DFT results

HSE06 run on ordered ZnSe0.25Te0.75 (space group No. 65) finished: calculated Eg = 0.00 eV
r2SCAN run on Zr2HfC2N (space group No. 164), constrained to the Zr2NbC2N lattice finished: calculated Eg = 0.00 eV
r2SCAN run on In4P2AsSb (space group P3m1) finished: ΔHf = -0.30 eV atom⁻¹
BEEF-vdW run on dimagnesium titanate (Mg2TiO4) (space group No. 164) finished: cell volume per atom = 11.8 Å³/atom